First-principles data

Q: What does GGA-PBEsol give for Mo8NbW (space group #2)?
A: The computed band gap is 0.00 eV.

Task: estimate the PBEsol+D3(BJ) result for Cs2RbTlCl4 (space group #139).
Answer: lowest optical phonon at the zone centre (negative if imaginary) -28.19 cm⁻¹

Q: What does DFT-LDA give for CrS (space group P63/mmc) (on the lattice of CrSe)?
A: The magnetic moment is 1.48 μB per atom.

Q: What does HSEsol give for Cd3Hg2Se4Te (space group #8)?
A: The computed band gap is 0.45 eV.